DFT results

Calculations on the (11-20) surface of LaCu2 (P6/mmm) (10.7 Å film) with DFT (PBEsol) yield a surface energy of 1.32 J/m².
Calculations on the PtAu2Cu9 (0001) surface (P-3m1, #164) (6.4 Å thick film) with PET-MAD-S 1.6 (machine-learned potential) yield a surface energy of 1.38 J/m².
Calculations on the rock-salt RbH (1 1 0) surface (10.5 Å thick film) with r2SCAN+rVV10 (remark: doubtful: it includes the strain energy of another functional's geometry) yield a surface energy of 0.34 J/m².
Calculations on the Fe3Co (1 0 0) surface (Pmma, #51) (7.9 Å thick film) with PET-OMat-S (machine-learned potential) yield a surface energy of 2.46 J/m².
Calculations on the fcc La (0 0 1) surface (Fm-3m, #225) (5.1 Å thick film) with PET-OMAD-S (machine-learned potential) yield a surface energy of 0.59 J/m².
With PET-OMat-S (machine-learned potential), we obtain for the Pd2Ga (0 1 0) surface (Pnma, #62) (4.1 Å thick film) a surface energy of 1.34 J/m².
With DFT (PBE), we obtain for the (11-20) surface of HfZr (P-6m2) (4.8 Å film) (remark: doubtful: it includes the strain energy of another functional's geometry) a surface energy of 1.70 J/m².
Calculations on the (10-10) surface of wurtzite BP (P63mc) (5.5 Å film) with DFT-LDA (remark: doubtful: it includes the strain energy of another functional's geometry) yield a surface energy of 1.73 J/m².
With r2SCAN meta-GGA, we obtain for the Ti5NbN6 (1 0 0) surface (C2/m, #12) (9.0 Å thick film) (remark: doubtful: it includes the strain energy of another functional's geometry) a surface energy of 2.81 J/m².
Calculations on the (11-20) surface of WC-type NbN (P-6m2) (8.8 Å film) with r2SCAN meta-GGA yield a surface energy of 3.20 J/m².
Calculations on the TiO (10-10) surface (P-62m, #189) (7.3 Å thick film) with DFT-LDA (remark: doubtful: it includes the strain energy of another functional's geometry) yield a surface energy of 2.38 J/m².
Calculations on the PtNiGeSi (0 1 0) surface (P2_1/m, #11) (5.4 Å thick film) with DFT (PBE) yield a surface energy of 1.35 J/m².